First-principles data

the indium antimonide (110) [F$\bar{4}$3m]/YNiBi(110) [F$\bar{4}$3m] interface was studied in r2SCAN+rVV10, where its work of separation equals 1.68 J/m², its shortest distance across equals 2.58 Å and its interface dipole equals 0.33 eV. Within r2SCAN+rVV10, the magnesium oxide (100) [Fm$\bar{3}$m]/silver gallium telluride (101) [I$\bar{4}$2d] interface is found to have a work of separation of 0.29 J/m², a shortest distance across of 2.46 Å and an interface dipole of -0.48 eV. Within r2SCAN+rVV10 with HSE06 band edges, the osmium(0001)/single-layer zirconium triselenide junction (remark: the sheet didn't stay whole; this method failed a lab check: a barrier's change between two contacts, against spectra) is found to have an electron barrier of 0.121 eV and a hole barrier of 1.103 eV. Within a dielectric-dependent hybrid + spin-orbit coupling, the junction between strontium stannate and lanthanum scandate on a (001) LaInO$_{3}$ substrate is found to have a hole barrier from the first layer into the second of -0.568 eV, a calculated first layer's gap of 3.935 eV and a calculated second layer's gap of 6.049 eV.